Simulation summary

InGaZnO₄ (P2/m), Sn atom occupying an In lattice site complexed with a W atom occupying an In lattice site (Sn_In–W_In), ordered cation sublattice, on the In site of 6 O neighbours (2.19 Å mean bond length) and the In site of 6 O neighbours (2.19 Å mean bond length), net spin 1 μB at +3, 2 μB at +2, in a metastable state at +2 by r2SCAN meta-GGA (remark: the pair isn't bound at some charges; such energies were too low in their lab check) -> vertical optical ionization energy, electron to the conduction band, initial charge state +2 1.13 eV, E_em for hole capture at q = +2 (vertical, if radiative) 0.66 eV
B4 ZnO, Pt atom occupying a Zn lattice site (Pt_Zn), overall spin moment 1 μB when the defect charge is +1, 0 μB when it is 0 by r2SCAN meta-GGA (remark: the spin is unsure; such energies were too low in their lab check) -> vertical optical ionization energy, electron to the conduction band, initial charge state 0 1.13 eV, E_em for hole capture at q = 0 (vertical, if radiative) 0.13 eV
β-Si₃N₄, Ti atom occupying a Si lattice site complexed with interstitial H (Ti_Si–Hᵢ), spin-polarized, total moment 1 μB at charge state 0 and 0 μB at charge state -1, not the lowest-energy structure but a metastable one at charge state -1 by r2SCAN meta-GGA (remark: a lower electronic state was found; such energies were too low in their lab check) -> vertical optical ionization energy, electron to the conduction band, initial charge state -1 2.02 eV, E_em for hole capture at q = -1 (vertical, if radiative) 2.97 eV
α-Al₂O₃ (R3̄c), interstitial Pt (Ptᵢ), spin-polarized, total moment 0 μB at charge state 0 and 1 μB at charge state -1, not the lowest-energy structure but a metastable one at charge state 0 by r2SCAN meta-GGA (remark: one charge is never the lowest (negative U); such energies were too low in their lab check) -> vertical optical ionization energy, electron to the conduction band, initial charge state -1 3.10 eV, E_em for hole capture at q = -1 (vertical, if radiative) 4.05 eV
HfZrO4 (Pc), La on Hf's site, net spin 2 μB at charge +1 and 1 μB at charge 0 by r2SCAN meta-GGA (remark: the same atoms are lower as another defect; the host also self-traps holes; such energies were too low in their lab check) -> vertical photoionisation energy for hole release from charge state +1 0.93 eV
rutile SnO2 (P42/mnm), Bi on Sn's site, net spin 1 μB at charge 0 and 0 μB at charge -1 by r2SCAN meta-GGA (remark: such energies were too low in their lab check) -> vertical optical ionization energy, electron to the conduction band, initial charge state -1 0.72 eV, E_em for hole capture at q = -1 (vertical, if radiative) 1.06 eV
beta-Ga₂O₃ (C2/m), C atom occupying an O lattice site complexed with an O vacancy defect (C_O–Vac_O), at O sites with 4 Ga neighbors (average 2.01 Å) and 3 Ga neighbors (average 1.87 Å), spin moment 0 μB in the +2 charge state and 1 μB in the +1 charge state, with the +1 charge state in a metastable structure by r2SCAN meta-GGA (remark: one charge is never the lowest (negative U); such energies were too low in their lab check) -> vertical optical ionization energy, electron to the conduction band, initial charge state +1 2.63 eV
monoclinic ZrO2 (P21/c), Sc on Zr's site, net spin 1 μB at charge 0 and 0 μB at charge -1 by r2SCAN meta-GGA (remark: the same atoms are lower as another defect; depends on the cell's size; the host also self-traps holes; such energies were too low in their lab check) -> vertical photoionisation energy for hole release from charge state 0 0.41 eV
hexagonal La2O3 (P-3m1), C on La's site, net spin 0 μB at charge +1 and 1 μB at charge 0 by r2SCAN meta-GGA (remark: one charge is never the lowest (negative U); such energies were too low in their lab check) -> vertical optical ionization energy, electron to the conduction band, initial charge state 0 1.28 eV
monoclinic HfO2 (P21/c), S on O's site next to a vacancy of O, on the O site with 3 Hf neighbours at a mean 2.08 Å and the O site with 3 Hf neighbours at a mean 2.08 Å, net spin 1 μB at charge -1 and 0 μB at charge -2 by r2SCAN meta-GGA (remark: it has rearranged away from the named sites; one charge is never the lowest (negative U); such energies were too low in their lab check) -> vertical optical ionization energy, electron to the conduction band, initial charge state -2 0.74 eV
anatase TiO₂ (I4₁/amd), N atom occupying an O lattice site (N_O), spin-polarized, total moment 1 μB at charge state +2 and 0 μB at charge state +1, not the lowest-energy structure but a metastable one at charge state +2 by HSE06 hybrid DFT (remark: one charge is never the lowest (negative U); such energies were too low in their lab check) -> vertical optical ionization energy, electron to the conduction band, initial charge state +1 2.54 eV